{"formula": "K₂TaAsO₆", "sg": "No. 225", "xc": "GGA-PBEsol", "density ρ [g/cm³]": 6.246, "average nearest-neighbor distance [Å]": 2.047, "a-axis length [Å]": 7.705, "average distance from the As site to its 6 nearest neighbors [Å]": 1.862}
{"formula": "TiSnSe4", "sg": "Imma", "xc": "GGA-PBEsol", "E_form [eV/atom]": -0.66}
{"formula": "AlNbO4", "sg": "P21", "xc": "MACE-MPA-0 (machine-learned potential)", "remark": "without LO-TO splitting", "maximum zone-center phonon frequency (no LO-TO splitting) [1/cm]": 798}
{"formula": "Nb₂HfO₆", "sg": "No. 136", "xc": "GGA-PBEsol", "computed band gap [eV]": 0.00}
{"formula": "AlNbO₂Se₂", "sg": "No. 65", "xc": "GGA-PBE", "remark": "doubtful: it includes the strain energy of another functional's geometry", "E_form [eV/atom]": -1.38}
{"formula": "double perovskite Ba₂NiMoO₆", "case": "under 4.5 GPa pressure", "xc": "GGA-PBE", "net magnetization [μB/atom]": 0.20}
{"formula": "CdZn2S3", "sg": "R3", "case": "-1% biaxial strain in the (0001) plane", "xc": "PBE+D3", "computed band gap [eV]": 1.54}
{"formula": "CsCl-type ruthenium aluminide", "xc": "GGA-PBE", "remark": "without LO-TO splitting", "maximum zone-center phonon frequency (no LO-TO splitting) [1/cm]": 310}
{"formula": "Y2AlN3", "sg": "P-3m1", "case": "at 10 GPa", "xc": "r²SCAN", "B_0 [GPa]": 227}
{"formula": "Ge3Si", "sg": "R3m", "xc": "GGA-PBEsol", "minimum optical phonon frequency ω_min at the Γ point (imaginary modes negative) [1/cm]": 64.68}
{"formula": "Mg₄H₇F", "sg": "No. 38", "xc": "GGA-PBEsol", "B_0 [GPa]": 56}
{"formula": "Ce2TeS", "sg": "P4/mmm", "xc": "GGA-PBE", "remark": "doubtful", "near-Fermi-level density of states (DOS, window half-width ≈ 0.2 eV) [states/eV per atom]": 3.269, "spin polarization around the Fermi energy [%]": 65.85}
{"formula": "Y₄AgHg₂In", "sg": "No. 166", "xc": "GGA-PBEsol", "near-Fermi-level density of states (DOS, window half-width ≈ 0.2 eV) [states/eV per atom]": 1.042, "G_Hill [GPa]": 27.18, "Hill Young's modulus E_H [GPa]": 72.37, "single-crystal elastic constant C11 [GPa]": 116.2, "single-crystal elastic constant C12 [GPa]": 54.84, "single-crystal elastic constant C13 [GPa]": 44.76}
{"formula": "ordered Cs₀.₅Na₀.₅Cl", "sg": "No. 166", "case": "under biaxial strain of -1.5% in the (0001) plane", "xc": "LDA", "mean atomic volume [Å^3/atom]": 28.1}
{"formula": "FePtNi6", "sg": "P4/mmm", "case": "-1% biaxial strain in the (110) plane", "xc": "GGA-PBEsol", "mean atomic volume [Å^3/atom]": 11.0}
{"formula": "In2TeS", "sg": "Fmmm", "xc": "MACE-MPA-0 (machine-learned potential)", "E_form [eV/atom]": -0.36}